## AlMgAgF6 (space group P-31c, trigonal), holes
HSE06+SOC results
remark: The holes are so heavy that they may hop rather than move in bands, which the calculation assumes
absolute Seebeck coefficient S(T = 600 K) at doping level N = 1e+18 cm⁻³: 854 μV/K
absolute Seebeck coefficient S(T = 600 K) at doping level N = 1e+19 cm⁻³: 655 μV/K
absolute Seebeck coefficient S(T = 600 K) at doping level N = 1e+20 cm⁻³: 457 μV/K
absolute Seebeck coefficient S(T = 600 K) at doping level N = 1e+21 cm⁻³: 257 μV/K

## Sn3PdBa (space group I4mm, tetragonal)
r²SCAN results
maximum phonon wavenumber: 173 cm-1
average phonon frequency: 103 cm-1
θ_D (from mean phonon frequency): 198 K
largest gap in the phonon spectrum: 0 cm-1
E_ZPE: 19.2 meV/atom
specific isochoric heat capacity c_v at T = 298 K: 0.203 J/(g K)

## MoWTeSeS2 (space group P3m1, trigonal), at 600 K
r2SCAN+rVV10 results
remark: metallic, and in good metals electrons carry most of the heat; the lattice part leaves out scattering by electrons, so may be too high
lattice heat conductivity: 20 W/m-K
k_L (no isotope scattering): 22 W/m-K
κ_ph with boundary scattering for 100 nm grains: 12 W/m-K
lattice contribution to the thermal diffusivity: 10 mm²/s
isochoric volumetric heat capacity: 1.97 MJ/(m³ K)
heat-capacity-weighted relative anharmonic linewidth (% of phonon frequency): 0.59

## Fe2CaSi4O12 (space group C2, monoclinic)
r2SCAN+U results
mean vibrational wavenumber of the Ca sublattice: 223 cm-1
mean vibrational wavenumber of the Fe sublattice: 256 cm-1
mean vibrational wavenumber of the Si sublattice: 585 cm-1
mean vibrational wavenumber of the O sublattice: 513 cm-1

## CrErO4 (space group I4_1/a, tetragonal)
r2SCAN+U results
maximum phonon wavenumber: 902 cm-1
highest zone-centre LO frequency: 884 cm-1
average phonon frequency: 381 cm-1
θ_D (from mean phonon frequency): 732 K
largest gap in the phonon spectrum: 156 cm-1
E_ZPE: 70.9 meV/atom

## Sr3Al2N4 (space group Pnna)
r²SCAN results
orientation-averaged linear CTE (1000 K): 10.9 10⁻⁶/K

## Er2Cs3Br9 (space group R-3c, rhombohedral)
r2SCAN+rVV10 results
mean vibrational wavenumber of the Cs sublattice: 47 cm-1
mean vibrational wavenumber of the Er sublattice: 110 cm-1
mean vibrational wavenumber of the Br sublattice: 96 cm-1

## Cu2ZnSiSe2S2 (space group C2), at 300 K
r²SCAN results
heat-carrier mean free path (median): 180 nm
median speed of heat-carrying phonons: 2.8 km/s
median τ_ph (heat carriers): 55 ps

## TiLa4O4Se4 (space group C2/m, monoclinic), electrons
HSE06+SOC results
absolute Seebeck coefficient S(T = 900 K) at doping level N = 1e+18 cm⁻³: -658 μV/K
absolute Seebeck coefficient S(T = 900 K) at doping level N = 1e+19 cm⁻³: -462 μV/K
absolute Seebeck coefficient S(T = 900 K) at doping level N = 1e+20 cm⁻³: -262 μV/K
absolute Seebeck coefficient S(T = 900 K) at doping level N = 1e+21 cm⁻³: -42 μV/K

## TcCl3 (space group C2/m, monoclinic), at 300 K
r2SCAN+rVV10 results
median velocity of phonons carrying heat along the worst-conducting direction: 1.4 km/s
median phonon scattering time for heat-carrying modes in the direction of poorest heat conduction: 32 ps

## CrVO4-type FePO4, P 2p3/2 core level
HSE results
core-electron binding energy (CEBE) measured from the VB top: 129.96 eV

## IrScBa2O6 (space group Fm-3m, cubic), at 600 K
r²SCAN results
heat-carrier mean free path (median): 24 nm
median speed of heat-carrying phonons: 3.0 km/s
median τ_ph (heat carriers): 7.3 ps

## SnCrLaCaO6 (space group Pc, monoclinic)
r2SCAN+U and HSE06 results
static ε_r: 17.7

## parawollastonite (CaSiO3), at 600 K
r²SCAN results
wavenumber below which modes carry 50% of the heat in a polycrystal with 100 nm grains: 74 cm-1
wavenumber below which modes carry 90% of the heat in a polycrystal with 100 nm grains: 434 cm-1

## Mg2ZnN2 (space group C2/m)
r²SCAN results
maximum phonon wavenumber: 731 cm-1
highest zone-centre LO frequency: 731 cm-1
average phonon frequency: 360 cm-1
θ_D (from mean phonon frequency): 690 K
largest gap in the phonon spectrum: 0 cm-1
E_ZPE: 66.9 meV/atom

## Fe2BaSe3 (space group Pm, monoclinic)
r2SCAN+rVV10 results
mean onsite force constant of the barium atoms: 38 N/m
mean onsite force constant of the iron atoms: 147 N/m
mean onsite force constant of the selenium atoms: 110 N/m